Simulation summary

At the r2SCAN level, Al2 Pt2 Y1 in I4/mmm shows a reflectivity at 450 nm of 44 %, a reflectivity at 550 nm of 65 %, a reflectivity at 633 nm of 72 % and a reflectivity at 650 nm of 72 %.
According to r2SCAN, La2Rh4PtB4 in Fmmm has a plasma frequency ω$_p$ of 2.82 eV, a r.m.s. Fermi speed of 3.22 ×10⁵ m/s, a ρ$_{0λ}$ product of 21.4 ×10⁻¹⁶ Ω m², a ħω_p,min of 2.36 eV, a largest principal value of ω$_p$ of 3.50 eV and a ρλ product along the best axis of 15.9 ×10⁻¹⁶ Ω m².